When Ruddlesden-Popper-type Sr5Zr4O13 (unstressed) is calculated with r²SCAN+rVV10 (remark: not checked against measurements), the energy change on forming from 4 perovskite SrZrO3 + 1 rock-salt SrO is 128.5 meV per formula unit.